Simulation summary

low-density amorphous InGaZnO4 (5.24 g/cm³), Zn atom (bonded to 4 O; 3.89 Å from the defect) at an O vacancy holding one H (charge -1; as H on metal; the missing O was bonded to 1 Ga and 2 Zn; nearest metals Zn at 1.6 Å, Ga at 1.7 Å, Zn at 2.1 Å, Zn at 2.8 Å and Zn at 3.7 Å) by HSE06 on r²SCAN geometries (remark: such values missed their lab check; a learned potential made the glass; it may ionize in a larger cell; metals trap two of the electrons, and in HSE06 such forms are almost never as stable as charge +1; the sign means little, as η is near 1) → ⁶⁷Zn NQCC (C_Q) 12.2 MHz